{"compound": "PdSeBr", "space_group": "C2/m", "system": "lattice parameters set to PdSBr values", "method": "rev-vdW-DF2", "hole eff. mass (directional harmonic avg.) [m_e]": 1.006}